Task: estimate the revPBE result for MgPbSe2 (space group P3m1).
Answer: harmonic mean of the directional hole effective masses 0.610 m_e

Task: estimate the PBEsol result for CuMnO2 (space group P-1) (+1.5% biaxial strain in the (001) plane) (remark: doubtful).
Answer: harmonic mean of the directional hole effective masses 2.811 m_e

Q: What does WC give for SnGe3S2Se2 (space group #6)?
A: The harmonic mean of the directional hole effective masses is 0.553 m_e.

Q: What does PBE give for Si3As4 (space group #215) (constrained to the Ge3As4 lattice)?
A: The harmonic mean of the directional hole effective masses is 0.362 m_e, the isotropic shear modulus μ (Hill approximation) is 31.20 GPa, the Hill-averaged Young's modulus is 74.10 GPa, the C11 is 73.21 GPa and the C12 is 22.66 GPa.